First-principles data

Task: estimate the WC result for tetragonal ordered WGe0.5Si1.5 [P4/nmm] (remark: doubtful: it includes the strain energy of another functional's geometry).
Answer: formation energy from the elements -0.28 eV atom⁻¹

Q: What does r2SCAN give for Pb3Mg3Se5Te [P3m1]?
A: The average volume per atom is 33.5 Å³ per atom.

Task: estimate the PBEsol0 result for rhombohedral SrLa2SnO6 [R-3].
Answer: calculated energy gap 5.97 eV

Q: What does r2SCAN give for YInSe2 [Amm2]?
A: The formation energy from the elements is -1.41 eV atom⁻¹.

Task: estimate the LDA result for TaNb3AsSb3 [Pmm2] (remark: doubtful: it includes the strain energy of another functional's geometry).
Answer: formation energy from the elements -0.27 eV atom⁻¹

Task: estimate the PET-OMat-S (machine-learned potential) result for tetragonal CdSn3S4 [P4/mmm] (at the lattice parameters of CdSn3Se4).
Answer: lowest zone-center optical phonon frequency (negative if imaginary) -128.7 cm^-1

Q: What does PBEsol give for Ba2CuO2F2 [I4/mmm] (+1.8% shear strain between [110] and [001])?
A: The calculated energy gap is 0.00 eV.

Q: What does EAM (force field) give for Ni2CuAl [P4/mmm] (remark: doubtful: it relaxed to a cell whose proportions differ from the given one's by over 8%; without LO-TO splitting)?
A: The maximum zone-center phonon frequency (no LO-TO splitting) is 319 cm^-1.